First-principles data

compound	symmetry	system	theory	remark	top zone-centre optical mode [1/cm]
PbMgSSe	P-6m2, no. 187	(0001) in-plane biaxial strain of +1.6%, no out-of-plane cell relaxation	PBEsol	without LO-TO splitting	336
InCuAg4	F-43m, no. 216	-	PBEsol	without LO-TO splitting	285
AlPt2CaSi	P4/nmm, no. 129	-	PET-MAD-S 1.6 (machine-learned potential)	without LO-TO splitting	346
Co8Nb	I4/mmm, no. 139	-	SevenNet-l3i5 (machine-learned potential)	without LO-TO splitting	260
Cr2V5Zr	I4/mmm, no. 139	-	PBEsol	without LO-TO splitting	292
BiNa2K	Pmmn, no. 59	-	PBEsol	without LO-TO splitting	178
C2N2Te3	Pnma, no. 62	-	r²SCAN+D3(BJ)	without LO-TO splitting	2167
Au5PtMnFe	Pmm2, no. 25	-	PET-OMat-S (machine-learned potential)	without LO-TO splitting	178
VTa2SiC4	R3m	-	SevenNet-l3i5 (machine-learned potential)	without LO-TO splitting	707
GaZnCu2Y4	R-3m, no. 166	-	PET-OMat-S (machine-learned potential)	without LO-TO splitting	161
Sn2SiGeO8	I-4m2	-	SevenNet-l3i5+D3(BJ) (machine-learned potential)	without LO-TO splitting	954
SnCoMnZr	F-43m, no. 216	-	BEEF-vdW	without LO-TO splitting	230